Calculated properties

Compound; Symmetry; Functional; Result
GeI2; Fd-3m, No. 227; r²SCAN; "computed band gap volume deformation potential 0.10 eV; dE_g/dP -6.7 meV per GPa; computed change in the minimum direct gap per unit volumetric strain 0.27 eV"
VMg3O4; P2/c, No. 13; r2SCAN+U; "computed band gap volume deformation potential -6.83 eV; dE_g/dP 39.9 meV per GPa; computed change in the minimum direct gap per unit volumetric strain -6.83 eV; magnetic moment increase Δμ/μ under 1% tensile volumetric strain 0.19 %"
MoZnN2; R3m, No. 160; r²SCAN; "computed band gap volume deformation potential -2.50 eV; dE_g/dP 9.7 meV per GPa; computed change in the minimum direct gap per unit volumetric strain -2.10 eV"
BiPt2KFr3Sb3; Pm, No. 6; r2SCAN+rVV10; "computed band gap volume deformation potential 0.67 eV; dE_g/dP -40.6 meV per GPa; computed change in the minimum direct gap per unit volumetric strain 1.24 eV"